First-principles data

Compound, Case, Functional, Remark, Result
amorphous Ga-Zn oxide (Ga:Zn = 1:5), "Zn atom (bonded to 4 O; 2.57 Å from the defect) (the lower in coupling of 2 such) at interstitial H (charge +1; as a hydroxyl; nearest metals Zn at 2.3 Å, Zn at 2.3 Å, Zn at 2.5 Å, Zn at 2.6 Å and Zn at 2.6 Å)", HSE06 on r2SCAN geometries, such values missed their lab check; a learned potential made the glass, quadrupole coupling C_Q of ⁶⁷Zn 26.4 MHz
amorphous In-Ga-Zn oxide (In:Ga:Zn = 1:3:6), "Zn atom (bonded to 4 O; 3.76 Å from the defect) at an O vacancy holding one H (charge +1; as H on metal; the missing O was bonded to 2 Ga and 2 Zn; nearest metals Zn at 1.8 Å, Ga at 1.9 Å, Ga at 2.4 Å, Zn at 2.4 Å and Ga at 3.5 Å)", LAK on r2SCAN geometries, such values missed their lab check; a learned potential made the glass, quadrupole coupling C_Q of ⁶⁷Zn -26.8 MHz
a-InZnO (In:Zn = 1:2), "Zn atom (bonded to 4 O at 1.93 to 2.09 Å), defect-free quenched configuration #3", HSE06 on r2SCAN geometries, such values missed their lab check; a learned potential made the glass, quadrupole coupling C_Q of ⁶⁷Zn -13.0 MHz
amorphous phase of InGaZnO4 (3 K/ps quench), "Zn atom (neighbours O at 1.97, 1.99 and 2.02 Å; H at 1.66 Å; nearest metal Zn at 3.02 Å; 1.66 Å from the defect) at an O vacancy holding one H (charge -1; as H on metal; the missing O was bonded to 2 In and 2 Zn; nearest metals In at 1.7 Å, Zn at 1.9 Å, In at 2.1 Å, Zn at 2.4 Å and Ga at 3.4 Å)", LAK on r2SCAN geometries, "such values missed their lab check; a learned potential made the glass; it may ionize in a larger cell; metals trap two of the electrons, and in HSE06 such forms are almost never as stable as charge +1", quadrupole coupling C_Q of ⁶⁷Zn 14.6 MHz; field-gradient asymmetry η 0.24
a-InZnO (In:Zn = 2:1), "Zn atom (bonded to 4 O at 1.95 to 2.16 Å), defect-free quenched configuration #8", HSE06 on r2SCAN geometries, such values missed their lab check; a learned potential made the glass, quadrupole coupling C_Q of ⁶⁷Zn -24.5 MHz
amorphous In-Ga-Zn oxide (In:Ga:Zn = 3:2:1), "Zn atom (bonded to 4 O; 3.52 Å from the defect) at interstitial H (charge -1; as H on metal; nearest metals In at 1.8 Å, Zn at 2.1 Å, Ga at 2.7 Å, Zn at 3.1 Å and Ga at 3.5 Å)", LAK on r2SCAN geometries, such values missed their lab check; a learned potential made the glass; usually not the lowest form at this charge, quadrupole coupling C_Q of ⁶⁷Zn 24.0 MHz
amorphous Ga-Zn oxide (Ga:Zn = 2:1), "Zn atom (with a share of the trapped electrons; neighbours O at 2.10, 2.12 and 2.14 Å; nearest metal Ga at 2.43 Å; 4.0 Å from the defect) at interstitial H (charge -1; as a hydroxyl; nearest metals Ga at 2.4 Å, Zn at 2.7 Å, Ga at 2.8 Å, Ga at 3.0 Å and Ga at 3.0 Å)", HSE06 on r2SCAN geometries, such values missed their lab check; a learned potential made the glass; metals trap two of the electrons, quadrupole coupling C_Q of ⁶⁷Zn -19.8 MHz; field-gradient asymmetry η 0.78
amorphous 1:4:1 indium-gallium-zinc oxide, "Zn atom (bonded to 5 O; 2.75 Å from the defect) at an O vacancy holding one H (charge -1; as H on metal; the missing O was bonded to 1 In, 2 Ga and 1 Zn; nearest metals Zn at 2.1 Å, In at 2.2 Å, Ga at 2.2 Å, Ga at 2.8 Å and Zn at 3.1 Å)", DFT (r2SCAN), "such values missed their lab check; a learned potential made the glass; it may ionize in a larger cell; metals trap two of the electrons, and in HSE06 such forms are almost never as stable as charge +1", quadrupole coupling C_Q of ⁶⁷Zn -13.6 MHz; field-gradient asymmetry η 0.72
amorphous 3:1:1 indium-gallium-zinc oxide, "Zn atom (bonded to 4 O at 1.96 to 2.11 Å), defect-free quenched configuration #7", DFT (r2SCAN), such values missed their lab check; a learned potential made the glass, quadrupole coupling C_Q of ⁶⁷Zn 22.7 MHz; field-gradient asymmetry η 0.27
a-GaZnO (Ga:Zn = 1:1), "Zn atom (bonded to 4 O; 3.23 Å from the defect) at an O vacancy with one H 2.4 Å away (charge -1; as H on metal; the missing O was bonded to 1 Ga and 2 Zn; the metals nearest to the vacant site are Ga at 1.4 Å, Zn at 1.6 Å, Zn at 1.7 Å, Ga at 3.3 Å and Ga at 3.4 Å)", DFT (r2SCAN), such values missed their lab check; a learned potential made the glass; metals trap two of the electrons, quadrupole coupling C_Q of ⁶⁷Zn 18.8 MHz; field-gradient asymmetry η 0.88
amorphous 5:1:3 indium-gallium-zinc oxide, "Zn atom (bonded to 4 O; 3.63 Å from the defect) at interstitial H (charge -1; as H on metal; nearest metals In at 1.8 Å, In at 2.0 Å, Zn at 2.5 Å, Zn at 2.7 Å and In at 2.9 Å)", DFT (r2SCAN), such values missed their lab check; a learned potential made the glass; usually not the lowest form at this charge, quadrupole coupling C_Q of ⁶⁷Zn 21.3 MHz; field-gradient asymmetry η 0.34
amorphous 2:1:3 indium-gallium-zinc oxide, "Zn atom (bonded to 4 O; 3.64 Å from the defect) at an O vacancy (charge 0; the missing O was bonded to 2 In and 1 Zn; nearest metals In at 1.7 Å, In at 2.2 Å, Zn at 2.4 Å, In at 3.0 Å and In at 3.1 Å)", HSE06 on r2SCAN geometries, such values missed their lab check; a learned potential made the glass, quadrupole coupling C_Q of ⁶⁷Zn 13.2 MHz
amorphous In-Ga-Zn oxide (In:Ga:Zn = 2:3:1), "Zn atom (bonded to 4 O; 2.00 Å from the defect) at an O vacancy (charge +2; the missing O was bonded to 2 In and 2 Zn; nearest metals In at 1.8 Å, Zn at 2.0 Å, Zn at 2.3 Å, In at 3.0 Å and Ga at 3.3 Å)", DFT (r2SCAN), such values missed their lab check; a learned potential made the glass, quadrupole coupling C_Q of ⁶⁷Zn 32.7 MHz; field-gradient asymmetry η 0.64
amorphous 1:1:2 indium-gallium-zinc oxide, "Zn atom (bonded to 4 O; 3.68 Å from the defect) at interstitial H (charge +1; as a hydroxyl; nearest metals Ga at 2.5 Å, In at 2.6 Å, In at 2.7 Å, Ga at 2.9 Å and Zn at 3.0 Å)", HSE06 on r2SCAN geometries, such values missed their lab check; a learned potential made the glass, quadrupole coupling C_Q of ⁶⁷Zn -29.4 MHz
amorphous 3:1:2 indium-gallium-zinc oxide, "Zn atom (bonded to 5 O; 3.49 Å from the defect) at an O vacancy (charge 0; the missing O was bonded to 3 In; nearest metals In at 1.9 Å, In at 1.9 Å, In at 2.3 Å, Zn at 3.5 Å and Zn at 3.5 Å)", DFT (r2SCAN), "such values missed their lab check; a learned potential made the glass; the sign means little, as η is near 1", quadrupole coupling C_Q of ⁶⁷Zn -6.7 MHz; field-gradient asymmetry η 0.97
a-InZnO (In:Zn = 1:1), "Zn atom (bonded to 3 O and 1 H; to 4 O without the defect; 1.64 Å from the defect) at interstitial H (charge -1; as H on metal; nearest metals Zn at 1.6 Å, Zn at 1.6 Å, In at 2.9 Å, In at 2.9 Å and In at 3.2 Å)", LAK on r2SCAN geometries, "such values missed their lab check; a learned potential made the glass; usually not the lowest form at this charge; includes a lasting rearrangement of the glass; the sign means little, as η is near 1", quadrupole coupling C_Q of ⁶⁷Zn 12.6 MHz
amorphous In-Ga-Zn oxide (In:Ga:Zn = 4:1:1), "Zn atom (bonded to 4 O; 3.52 Å from the defect) at an O vacancy with one H 4.0 Å away (charge -1; as H on metal; the missing O was bonded to 4 In; the metals nearest to the vacant site are In at 1.7 Å, In at 1.9 Å, In at 2.0 Å, Zn at 3.7 Å and Ga at 3.8 Å)", LAK on r2SCAN geometries, "such values missed their lab check; a learned potential made the glass; metals trap two of the electrons, and in HSE06 such forms are almost never as stable as charge +1; the sign means little, as η is near 1", quadrupole coupling C_Q of ⁶⁷Zn -13.6 MHz
amorphous In-Ga-Zn oxide (In:Ga:Zn = 5:1:6), "Zn atom (bonded to 4 O; 3.51 Å from the defect) at interstitial H (charge -1; as H on metal; nearest metals Zn at 1.7 Å, Zn at 1.9 Å, In at 2.3 Å, Zn at 2.5 Å and Zn at 3.1 Å)", DFT (r2SCAN), such values missed their lab check; a learned potential made the glass; usually not the lowest form at this charge; includes a lasting rearrangement of the glass, quadrupole coupling C_Q of ⁶⁷Zn 20.7 MHz; field-gradient asymmetry η 0.48
a-GaZnO (Ga:Zn = 1:2), "Zn atom (bonded to 4 O; 3.57 Å from the defect) at an O vacancy (charge 0; the missing O was bonded to 1 Ga and 2 Zn; nearest metals Zn at 1.3 Å, Ga at 1.6 Å, Zn at 1.7 Å, Zn at 3.4 Å and Ga at 3.5 Å)", HSE06 on r2SCAN geometries, such values missed their lab check; a learned potential made the glass, quadrupole coupling C_Q of ⁶⁷Zn 33.2 MHz
a-InZnO (In:Zn = 5:1), "Zn atom (bonded to 5 O; 2.87 Å from the defect) at an O vacancy with one H 4.1 Å away (charge +1; as H on metal; the missing O was bonded to 4 In; the metals nearest to the vacant site are In at 2.2 Å, In at 2.3 Å, In at 2.5 Å, In at 2.7 Å and Zn at 2.9 Å)", DFT (r2SCAN), "such values missed their lab check; a learned potential made the glass; the sign means little, as η is near 1", quadrupole coupling C_Q of ⁶⁷Zn 24.7 MHz; field-gradient asymmetry η 0.95
a-InZnO (In:Zn = 1:3), "Zn atom (bonded to 4 O; 3.44 Å from the defect) at an O vacancy (charge +2; the missing O was bonded to 1 In and 3 Zn; nearest metals Zn at 2.1 Å, Zn at 2.1 Å, In at 2.5 Å, Zn at 2.8 Å and In at 3.3 Å)", DFT (r2SCAN), such values missed their lab check; a learned potential made the glass, quadrupole coupling C_Q of ⁶⁷Zn -21.2 MHz; field-gradient asymmetry η 0.86
a-InZnO (In:Zn = 1:5), "Zn atom (bonded to 4 O; 3.62 Å from the defect) at an O vacancy (charge +2; the missing O was bonded to 4 Zn; nearest metals Zn at 1.7 Å, Zn at 2.4 Å, Zn at 2.7 Å, Zn at 2.9 Å and In at 3.1 Å)", LAK on r2SCAN geometries, such values missed their lab check; a learned potential made the glass; includes a lasting rearrangement of the glass, quadrupole coupling C_Q of ⁶⁷Zn 23.1 MHz
a-GaZnO (Ga:Zn = 5:1), "Zn atom (bonded to 4 O at 1.88 to 2.19 Å), defect-free quenched configuration #8", HSE06 on r2SCAN geometries, such values missed their lab check; a learned potential made the glass, quadrupole coupling C_Q of ⁶⁷Zn 32.2 MHz
amorphous 1:3:2 indium-gallium-zinc oxide, "Zn atom (bonded to 4 O; 3.79 Å from the defect) at an O vacancy (charge 0; the missing O was bonded to 2 Ga and 1 Zn; nearest metals Ga at 1.7 Å, Ga at 1.7 Å, Zn at 2.8 Å, Ga at 3.2 Å and Ga at 3.3 Å)", LAK on r2SCAN geometries, such values missed their lab check; a learned potential made the glass, quadrupole coupling C_Q of ⁶⁷Zn -36.0 MHz